We ran HSE on a neutral tellurium vacancy (next to 1 Mn and 2 Ti) in a sheet of Ti2MnTe6 (27-site supercell, all Δμ = 0 relative to the elemental phases) (remark: doubtful: it includes the strain energy of another functional's geometry) and found that its formation enthalpy is 1.18 eV. When the (110) surface of Ca3Mg2Ga4 in C2/m, no. 12 (12.4 Å thin film) is calculated with HSE, the calculated bandgap energy is 0.00 eV. When the (110) surface of MgNiN in P4/mmm, no. 123 (6.6 Å thin film) is calculated with PBEsol+SOC, the E_surf is 0.88 J/m². When a neutral indium-on-gallium antisite defect (site 1 of 3) in InGaAsSb in Cm, no. 8 (36-atom host supercell) is calculated with r²SCAN, the average outward movement of the atoms coordinating the defect site is 0.136 Å and the greatest distance moved by any host atom is 0.152 Å. When the (100) surface of AlZrTaO6 in P4_2nm, no. 102 (4.7 Å thin film) is calculated with HSE, the E_surf is 1.12 J/m². We ran r²SCAN+rVV10 on molybdenum substituting for tungsten in WRh3 in P6_3/mmc, no. 194 (1-in-6 replacement) and found that its substitutional energy is 0.07 eV. When a neutral Cu vacancy (site 1 of 7) in AuCu14Zn in Amm2 (48-atom cell, from the pure elements) is calculated with PET-OMAD-S (machine-learned potential), the formation enthalpy is 1.22 eV. We ran r²SCAN on indium substituting for magnesium in Mg3Pt3Al2 in P6_3/mcm, no. 193 (1-in-12 replacement) and found that its substitutional energy is 0.29 eV. We ran rev-vdW-DF2 on Hf3Cu2Zn3 in P-62m, no. 189 and found that its near-Fermi-level density of states (DOS, window half-width ≈ 0.4 eV) is 0.799 states/eV per atom. When a neutral copper-on-ruthenium antisite defect in Sc4RuCu2Zn in R-3m, no. 166 (32-site supercell, all Δμ = 0 relative to the elemental phases) is calculated with SevenNet-0 (machine-learned potential), the formation enthalpy is 0.72 eV. When N substituting for S (next to 3 Ta) in TaSn2S2Se4 in P3m1 (1 in 8) is calculated with rVV10, the near-Fermi-level density of states (DOS, window half-width ≈ 0.4 eV) is 0.313 states/eV per atom. We ran r²SCAN on Ga7P2AsSb4 in R3m and found that its lattice constant a is 4.158 Å and its c is 71.38 Å. We ran r²SCAN on HfPt6Al in P4/mmm, no. 123 and found that its atomic volume is 15.4 A^3/atom. When Hf4TiCrC4 in C2/m is calculated with GGA-PBEsol, the near-Fermi-level density of states (DOS, window half-width ≈ 0.4 eV) is 0.601 states/eV per atom. We ran r²SCAN on Ir2CoNi in I-4m2, no. 119 and found that its atomic volume is 12.3 A^3/atom. We ran r²SCAN on the (0001) surface of Ru4Co in R-3m, no. 166 (10.6 Å thin film) (remark: doubtful) and found that its work function is 4.87 eV. When a neutral selenium-on-platinum antisite defect (site 3 of 4) in TiPt4Se8Te2 in P3m1, no. 156 (45-site supercell, all Δμ = 0 relative to the elemental phases) is calculated with r²SCAN+D3(BJ), the formation enthalpy is 2.03 eV. When a neutral indium vacancy (site 2 of 2) in La12In3Al in P4/mmm, no. 123 (32-site supercell, all Δμ = 0 relative to the elemental phases) is calculated with r²SCAN, the formation enthalpy is 3.33 eV. When AgCuZnSnTe4 in I-4, no. 82 is calculated with r²SCAN, the lattice constant a is 6.234 Å and the c is 12.51 Å. When tetrapalladium sulfide in P-42_1c, no. 114 is calculated with rSCAN, the atomic volume is 14.9 A^3/atom. We ran r²SCAN+D3(BJ) on a sheet of monoclinic VTe2 in C2/m (2 layers) (remark: doubtful) and found that its cleavage energy is 0.53 J/m². We ran GGA-PBEsol on a neutral nitrogen vacancy (next to 3 Ti and 3 Zr) in HfZrTi2N4 in R-3m, no. 166 (32-site supercell, all Δμ = 0 relative to the elemental phases) and found that its formation enthalpy is 3.09 eV. When Pd substituting for Rh in La5Rh2In in Fmmm (1 in 8) is calculated with HSE, the near-Fermi-level density of states (DOS, window half-width ≈ 0.4 eV) is 0.854 states/eV per atom. We ran DD-RSH-CAM on cadmium substituting for gallium (site 3 of 7) in Ga7AlTe2Se6 in P3m1, no. 156 (1-in-28 replacement) (remark: doubtful) and found that its total spin moment per cell is 1 Bohr magnetons.